Simulation summary

Crystal, Space group, Case, Theory, Remark, Result
As4BaSrZr2, P-6m2, 1/1 superlattice, DFT (r2SCAN), -, E_form -1.4 eV per atom
LiNaNbSe6Ta, Cm, 1/1 superlattice, AM05, -, effective mass of electrons 0.76 m_0
CrMoP2, P-3m1, 1 + 1 superlattice, hybrid DFT (HSE06), -, E_form -0.4 eV per atom
Ba2SrMgSe2S2, Pm, 3 + 3 superlattice, MACE-MPA-0 (machine-learned potential), -, mean atomic volume 30 Å^3/atom
MnVRh2, P4/mmm, 1 + 1 superlattice, DFT-PBEsol, not the ground state, E_form -0.2 eV per atom
PbRhSn, Pba2, 2/2 superlattice, DFT-PBEsol, -, E_form -0.3 eV per atom
Al3Pt3Ti2, R-3m, 1/1 superlattice, rev-vdW-DF2, -, mean atomic volume 15 Å^3/atom
BCRu2, P-6m2, 4/4 superlattice, DFT-PBEsol, -, mean atomic volume 10 Å^3/atom